a-InGaZnO4 (low density, 5.24 g/cc), O atom (neighbours Ga at 1.82 Å (which has 4 O), Zn at 1.94 Å (4 O), Zn at 1.96 Å (4 O)), pristine structure from quench run 7, 1 eV line broadening, absolute energy scale set by the measured peak of ZnO
functional: LAK with a full core hole on r2SCAN geometries
remark: not checked against measurements; a learned potential made the glass
cross section at the 1st of 3 maxima in the O K-edge NEXAFS spectrum: 0.89 Mb
O K-edge absorption cross section at the 2nd of 3 peaks: 0.92 Mb
O K-edge XAS peak height (absolute cross section, 3rd of 3 peaks): 0.37 Mb